First-principles data

Q: What does r2SCAN+rVV10 give for a (100)-oriented monoclinic TaS3 surface (P21/m, monoclinic) (terminated by S over S, Ta, 2 S and S)?
A: The work function is 5.95 eV.